DFT results

B3LYP-D4/C-PCM with no outer waters predicts that [In(C6H5N3)(H2O)5]³⁺(aq) (octahedral, singlet, ligand bound by 1 ring N, protonated at ring N; ligand, in any protonation state: benzotriazole) has a bond length from In to the ligand's ring N of 2.195 Å, a shortest bond length from In to water of 2.207 Å and a longest bond length from In to water of 2.214 Å.